Calculations on the gas-phase abstraction SiH3N(CH3)2 + Br → SiH3N(CH2)(CH3) + HBr with ωB97X-D3(BJ) yield a Br-H distance (new bond in the second product) of 1.42 Å, a Br-H Mayer bond order (new bond in the second product) of 0.99 and a Hirshfeld charge on the Br in the second product of -0.10 e.
Calculations on the pre-reactive complex for the oxidative addition reaction Pt(CH3)2(CO) + HBr → PtH(CH3)2Br(CO) in the gas phase (total electron spin 0) with ωB97X-D3(BJ) yield a Br-H distance (bond that the reaction breaks) of 1.43 Å, a Br-H Mayer bond order (bond that the reaction breaks) of 0.95, a Pt-Br distance (bond that the reaction forms) of 2.60 Å, a Pt-Br Mayer bond order (bond that the reaction forms) of 0.31, a Pt-H distance (bond that the reaction forms) of 3.10 Å and a Pt-H Mayer bond order (bond that the reaction forms) of 0.00.